First-principles data

[r2SCAN ΔSCF on r2SCAN+rVV10 geometries] amorphous SiO2 with 4.1 Si-CH3 per nm², surface Si atom (bonded to 3 O and C; 2.7 Å below the adsorbate-free surface's top heavy atom) beside reacted XeF2 (split into Xe (with no bond to the surface), CH3F (with CH3 from the slab, with no bond to the surface) and F (on Si)), coverage 0.69 per nm² (remark: its lab check passed, but had no case like this; one small patch, and a learned potential made the glass; other products may be lower): silicon 2p3/2 ionisation energy referred to the adsorbate-free surface's vacuum level after calibration against a single measured line = 107.59 eV, Si 2p3/2 binding energy shift relative to the substrate peak = -0.50 eV, initial-state contribution to the substrate-referenced silicon 2p3/2 binding-energy shift = -0.41 eV, final-state contribution to the Si 2p3/2 core-level shift relative to the substrate peak = -0.09 eV
[r2SCAN ΔSCF on r2SCAN+rVV10 geometries] Si(100)-(2×1) with two H atoms per dimer, one at each end, surface Si atom (bonded to 3 Si, and to Si of the adsorbate; level with the adsorbate-free surface's top heavy atom) beside the adsorbed product of the step Si-H* + SiPh(OMe)3 → Si-SiPh(OMe)2* + MeOH, adsorbate coverage of 0.85 per nm² (remark: its lab check passed, but had no case like this; the product may have lower forms): silicon 2p3/2 ionisation energy referred to the adsorbate-free surface's vacuum level after calibration against a single measured line = 103.79 eV, Si 2p3/2 binding energy shift relative to the substrate peak = -0.06 eV, initial-state contribution to the substrate-referenced silicon 2p3/2 binding-energy shift = -0.18 eV, final-state contribution to the Si 2p3/2 core-level shift relative to the substrate peak = 0.12 eV